GaAgSTe (I2$_1$2$_1$2$_1$, no. 24)
functional: GW (G₀W₀@PBEsol)
calculated lowest direct bandgap: 1.329 eV